Computed values

B4NP2As in Cm, Si substituting for B (next to 3 As and 1 P), 1 in 16 by GGA-PBEsol → energy of substitution 2.78 eV
Cs₄BeP₂ in R3̄m, #166, (112̄0) slab, film thickness 12.0 Å by HLE17 → conduction band minimum below the vacuum level 1.61 eV
Y₂NiN₂ in I4/mmm, #139 by MACE-MPA-0 (machine-learned potential) → lowest ω_opt(Γ) (< 0 if imaginary) 131.8 1/cm
LuLaO₂ in R3̄m, #166, (112̄0) slab, film thickness 8.4 Å by GGA-PBEsol → work function 3.03 eV
TiMnRhCo in F4̄3m, #216, (110) slab, film thickness 8.4 Å by r²SCAN (remark: doubtful) → electronic DOS in a window of about ±0.2 eV centered on the Fermi energy 0.597 states/eV per atom, degree of spin polarisation around EF -19.54 %, highest spin moment of any atom 3.936 Bohr magnetons
InAsS in P2₁/m, #11, silicon replacing indium, 1 out of 8 by HSE → calculated energy gap between occupied and unoccupied states 0.000 eV
Fe₄Ni in R3̄m, #166, (101̄1) slab, film thickness 8.4 Å by GGA-PBEsol → electronic DOS in a window of about ±0.2 eV centered on the Fermi energy 1.113 states/eV per atom, degree of spin polarisation around EF -44.90 %, highest spin moment of any atom 2.789 Bohr magnetons
Zr2AlSi2 in Immm by GGA-PBEsol → compression modulus 141 GPa
SrBiO2Br in P21/m by DFT-LDA → calculated bandgap energy 3.47 eV
CuAg₅Al₉ in C2, #5 by GGA-PBEsol → volume per atom 15.8 A^3/atom
BaCaPb in P4/nmm, #129 by r²SCAN → volume per atom 39.8 A^3/atom
PtTe2 in P-3m1, Pb substituting for Pt, 1 in 9 by SevenNet-0 (machine-learned potential) → energy of substitution 0.85 eV
TlCoCl₃ in P6₃/mmc, #194, (101̄0) slab, film thickness 11.7 Å by r²SCAN (remark: doubtful: the run may have ended in a false, metastable or unconverged electronic or spin state) → conduction band minimum below the vacuum level 5.37 eV
Cs₂NaFeBr₆ in I4/mmm, #139, radium replacing cesium, 1 out of 6 by MS-B86bl (remark: not the ground state) → total spin moment per cell 14 Bohr magnetons, highest spin moment of any atom 3.918 Bohr magnetons
stannite Cu₂HgSnSe₄, titanium replacing copper, 1 out of 8 by r²SCAN → a-axis length 5.893 Å, lattice constant c 11.70 Å, mean dopant-site bond length (CN = 4) 2.445 Å, lattice volume change on a per-atom basis 2.862 %
Hf₆PtP₂ in P6̄2m, #189, (101̄0) slab, film thickness 12.7 Å by WC (remark: doubtful: it includes the strain energy of another functional's geometry) → surface formation energy 1.81 J/m²
Zr4Se3Te5 in Pm, sheet, 1 layer by rev-vdW-DF2 → formation energy per atom -0.97 eV per atom
YSc3Zn8 in P3m1 by HSE → electronic DOS in a window of about ±0.4 eV centered on the Fermi energy 0.550 states/eV per atom
SnGe₂SSe₂ in P1, #1, neutral antisite sulfur on the selenium sublattice (site 4 of 4), supercell size: 36 atoms by GGA-PBEsol → average outward displacement of the defect's nearest neighbors -0.042 Å, largest host-atom relaxation distance 0.114 Å
Cs₂AgVS₄ in Fddd, #70, tin replacing vanadium, 16.7% Sn doping by r²SCAN → calculated maximum bandgap in the neighbourhood of the Fermi energy 1.545 eV, calculated energy gap between occupied and unoccupied states 0.000 eV
Zr6IrBi2 in P-62m by PET-OMat-S (machine-learned potential) → formation energy per atom -0.47 eV per atom
Ca₂CrN₃ in P1̄, #2, (100) slab, film thickness 4.7 Å by GGA-PBEsol → conduction band minimum below the vacuum level 2.14 eV
VGaO₃ in P6₃/mmc, #194, (101̄0) slab, film thickness 10.9 Å by HSE → conduction band minimum below the vacuum level 3.36 eV
Hg₄SSeTe₂ in I4̄2m, #121, neutral tellurium vacancy, relative to the pure elements, supercell of 32 atoms by PET-OMAD-S (machine-learned potential) → energy of formation 2.18 eV
Ba₂Pd₃In in R3̄m, #166, neutral nitrogen interstitial, relative to the pure elements, supercell of 24 atoms by r2SCAN+SOC (remark: doubtful: it includes the strain energy of another functional's geometry) → energy of formation 0.42 eV
Pt₂Pd₉Cu in P4/mmm, #123, neutral copper vacancy, relative to the pure elements, supercell of 48 atoms by r²SCAN → energy of formation 1.50 eV
IrB in Pnma, #62, (100) slab, film thickness 11.5 Å by GGA-PBEsol → electronic DOS in a window of about ±0.2 eV centered on the Fermi energy 0.143 states/eV per atom
Cd₅Se₄Te in I4̄, #82 by bond-order (force field) → compression modulus 47 GPa
SrMg₂Zn₂ in I4/mmm, #139, (100) slab, film thickness 6.6 Å by r²SCAN → electronic DOS in a window of about ±0.2 eV centered on the Fermi energy 0.609 states/eV per atom
Ti₃Ru₂NiGa₂Al in Amm2, #38 by PET-OMat-S (machine-learned potential) → volume per atom 14.8 A^3/atom
Zr₈C₃N₅ in Cm, #8, neutral nitrogen vacancy (site 4 of 5), supercell size: 48 atoms by HSE (remark: doubtful) → electronic DOS in a window of about ±0.4 eV centered on the Fermi energy 0.216 states/eV per atom
Ta2MoN3 in P-62m, (10-10) surface, 13.4 Å film by r2SCAN+SOC → electronic DOS in a window of about ±0.2 eV centered on the Fermi energy 0.469 states/eV per atom